With r²SCAN, we obtain for orthorhombic BeSiN₂ (100) (Pna2₁, orthorhombic) (12.4 Å film) an ionization potential (IP) of 5.92 eV.
With r²SCAN, we obtain for Nb₄InB₂P (112̄0) (P6̄m2, hexagonal) (4.9 Å film) an E_vac − E_F of 4.06 eV.